crystal  case  method  remark  Al–O distance for the scissile bond (attacked to departing atom) [angstrom]  internuclear distance r between the target aluminum and the molecule's hydrogen atom that attacks it [angstrom]  H(attacking)–H(transferred) distance [angstrom]  distance d(O–H) between the leaving and transferred atoms [angstrom]
amorphous phase of HfAl₂O₅  reaction Al-O + H2 → Al-H + H-O of one molecule with one Al-O bond, pre-reactive complex, one site selected for low E_TS: d(Al–O) = 1.8 Å, CN(attacked Al) = 4 O, CN(leaving O) = 3 Al, angles to the bond 120° and 131°  r2SCAN+rVV10  a learned potential made the glass; other bonds change too  3.16  2.56  0.75  2.62